Computed values

r²SCAN gives a Zn atom (bonded to 4 O; 3.89 Å from the defect) at an O vacancy (charge 0; the missing O was bonded to 2 In and 1 Zn; nearest metals Zn at 1.6 Å, In at 1.9 Å, In at 1.9 Å, Ga at 3.3 Å and Zn at 3.6 Å) in non-crystalline InGaZnO4 formed by cooling at 3 kelvin per picosecond (remark: not checked against measurements; a learned potential made the glass; with the core hole its sign may differ) an initial-state zinc 1s core-electron binding energy minus its mean value in the film without defects of 0.18 eV and an initial-state chemical shift of the Zn 1s XPS binding energy from the same atom's defect-free value of 0.09 eV.
r²SCAN predicts that a Zn atom (bonded to 3 O; to 4 O without the defect; 2.79 Å from the defect) at an O vacancy holding two H (charge 0; as two H on metals; the missing O was bonded to 4 Zn; nearest metals Zn at 1.7 Å, Zn at 1.8 Å, Zn at 2.8 Å, Zn at 2.9 Å and Zn at 3.7 Å) in amorphous gallium-zinc oxide (1:5 Ga:Zn) (remark: not checked against measurements; a learned potential made the glass; with the core hole its sign may differ) has an initial-state zinc 1s core-electron binding energy minus its mean value in the film without defects of 0.86 eV and an initial-state chemical shift of the Zn 1s XPS binding energy from the same atom's defect-free value of 0.63 eV.
r²SCAN predicts that a Zn atom (bonded to 4 O; 2.77 Å from the defect) at interstitial H (charge -1; as a hydroxyl; nearest metals Zn at 2.3 Å, Zn at 2.4 Å, In at 2.7 Å, Zn at 2.7 Å and Zn at 2.8 Å) in amorphous In-Zn oxide (In:Zn = 1:3) (remark: not checked against measurements; a learned potential made the glass; it may ionize in a larger cell; metals trap two of the electrons, and in HSE06 such forms are almost never as stable as charge +1; without the cell's charged background, about 0.2 eV higher per unit of positive charge; with the core hole its sign may differ) has an initial-state zinc 1s core-electron binding energy minus its mean value in the film without defects of 0.25 eV and an initial-state chemical shift of the Zn 1s XPS binding energy from the same atom's defect-free value of 0.00 eV.
r²SCAN gives a Zn atom (bonded to 4 O; 3.04 Å from the defect) at interstitial H (charge -1; as H on metal; nearest metals In at 1.8 Å, In at 2.0 Å, In at 2.9 Å, Zn at 3.0 Å and Zn at 3.0 Å) in amorphous 1:1:2 indium-gallium-zinc oxide (remark: not checked against measurements; a learned potential made the glass; usually not the lowest form at this charge; includes a lasting rearrangement of the glass; without the cell's charged background, about 0.2 eV higher per unit of positive charge; with the core hole its sign may differ) an initial-state zinc 1s core-electron binding energy minus its mean value in the film without defects of -0.09 eV and an initial-state chemical shift of the Zn 1s XPS binding energy from the same atom's defect-free value of -0.33 eV.
r²SCAN predicts that a Zn atom (bonded to 5 O; 3.74 Å from the defect) at interstitial H (charge -1; as a hydroxyl; nearest metals Zn at 2.4 Å, Zn at 2.4 Å, Zn at 2.6 Å, Ga at 2.7 Å and Ga at 2.8 Å) in amorphous 1:3:6 indium-gallium-zinc oxide (remark: not checked against measurements; a learned potential made the glass; metals trap two of the electrons, and in HSE06 such forms are almost never as stable as charge +1; includes a lasting rearrangement of the glass; without the cell's charged background, about 0.2 eV higher per unit of positive charge; with the core hole its sign may differ) has an initial-state zinc 1s core-electron binding energy minus its mean value in the film without defects of -0.07 eV and an initial-state chemical shift of the Zn 1s XPS binding energy from the same atom's defect-free value of -0.17 eV.